Calculated properties

r²SCAN predicts that O vacancy with added Cl near the amorphous SiO₂/amorphous InGaZnO₄ interface (within non-crystalline InGaZnO₄, 1.3 Å from interface no. 1) (remark: one site in one model; shallow levels aren't counted) has a stable charge q between the valence and conduction band edges of a-InGaZnO₄ of 1 e.